crystal & space group & case & method & remark & electron effective mass m* [m0] \\
\hline
CsTlP2S6 & Imm2 & - & GGA-PBE & - & 0.75 \\
Y4Hf3SnO14 & R-3m & - & r2SCAN meta-GGA & - & 0.69 \\
In2GaSe2S & Cm & - & PBE+D3(BJ) & - & 0.09 \\
BiSbSeTe2 & R3m & sheet, 2 layers & DFT-LDA & - & 0.08 \\
Sn2ZnO3 & C2/m & - & r2SCAN meta-GGA & doubtful & 0.55 \\
MoSeTe & P-3m1 & sheet, 2 layers & DFT-LDA & - & 0.60 \\
CdMgCl4 & C2/m & nanosheet, 3 layers & PBEsol+D3(BJ) & - & 0.41 \\
In6TeSe2S3 & Cm & - & r2SCAN+D4 & - & 0.15 \\
Cs4Sn3PbI12 & I4/m & - & GGA-PBE & - & 0.15 \\
Li2Nb2N3F3 & C2 & - & DFT-LDA & - & 1.40 \\
MgSn3O4 & Pmm2 & - & PBE+D2 & - & 0.41 \\
ZrSSe & P3m1 & sheet, 2 layers & r2SCAN meta-GGA & - & 0.48 \\